[r²SCAN] amorphous InGaZnO4 of low density (5.53 g/cm³), O atom (bonded to 1 In, 1 Ga and 2 Zn; 3.21 Å from the defect) at an O vacancy holding two H (charge 0; as two H on metals; the missing O was bonded to 4 In; nearest metals In at 2.1 Å, In at 2.3 Å, In at 2.3 Å, In at 2.5 Å and Zn at 3.5 Å) (remark: such values missed their lab check; a learned potential made the glass; the structure isn't a minimum in HSE06): NQCC C_Q for ¹⁷O = -3.38 MHz, EFG asymmetry parameter η = 0.54